Crystal; Symmetry; Case; Functional; Work function [eV]
orthorhombic KNi2Sb2P2(100); Immm; t_film = 9.4 Å; DFT (r2SCAN); 3.8
VPt; P4/mmm; (101) surface, 15.4 Å film; DFT (r2SCAN); 5.0
ZrPd3; I4/mmm; (100) surface, 4.0 Å film; hybrid DFT (HSE06); 4.3
orthorhombic SrCuO2(100); -; t_film = 5.4 Å; DFT (r2SCAN); 3.0